[r2SCAN] AuCu4Pt3 (I4/mmm): nearest neighbours (Pt–Cu) = 2.62 Å, nearest neighbours (Cu–Au) = 2.66 Å
[r²SCAN+rVV10] CuILaP (R-3m): nearest neighbours (Cu–P) = 2.36 Å, nearest neighbours (La–P) = 2.88 Å, nearest neighbours (La–I) = 3.28 Å
[r²SCAN+rVV10] Sr2GeBr6 (P21/c): nearest neighbours (Ge–Br) = 2.76 Å, nearest neighbours (Sr–Br) = 3.05 Å
[r2SCAN] CoCu5Ni4 (C2/m): nearest neighbours (Co–Ni) = 2.43 Å, nearest neighbours (Ni–Cu) = 2.46 Å, nearest neighbours (Cu–Cu) = 2.47 Å
[r2SCAN] Y2Cu3Au (Fmmm): nearest neighbours (Cu–Cu) = 2.41 Å, nearest neighbours (Cu–Au) = 2.57 Å, nearest neighbours (Y–Cu) = 2.98 Å, nearest neighbours (Y–Au) = 3.06 Å
[r²SCAN+rVV10] As3Ba3Ga (Cmce): nearest neighbours (Ga–As) = 2.53 Å, nearest neighbours (Ba–Ga) = 3.26 Å, nearest neighbours (Ba–As) = 3.29 Å
[r2SCAN] Pd4Pt3Ti (Immm): nearest neighbours (Pt–Pt) = 2.70 Å, nearest neighbours (Ti–Pd) = 2.72 Å, nearest neighbours (Ti–Pt) = 2.72 Å, nearest neighbours (Pd–Pd) = 2.77 Å
[r2SCAN] Ge4La2Ni3Zn (P-4m2): nearest neighbours (Ni–Ge) = 2.40 Å, nearest neighbours (Zn–Ge) = 2.51 Å, nearest neighbours (La–Ge) = 3.19 Å
[r2SCAN] Pt3Sb4Sr2Zn (P-4m2): nearest neighbours (Pt–Sb) = 2.64 Å, nearest neighbours (Zn–Sb) = 2.74 Å, nearest neighbours (Sr–Sb) = 3.52 Å
[r2SCAN] Al7Pd16Zr6 (Fm-3m): nearest neighbours (Pd–Al) = 2.51 Å, nearest neighbours (Zr–Pd) = 2.87 Å
[r²SCAN+U] Fe2O4Ti (P21): nearest neighbours (Ti–O) = 1.88 Å, nearest neighbours (Fe–O) = 1.94 Å
[r2SCAN] CsO6PuU (Imma): nearest neighbours (U–O) = 2.06 Å, nearest neighbours (Pu–O) = 2.09 Å, nearest neighbours (Cs–O) = 3.39 Å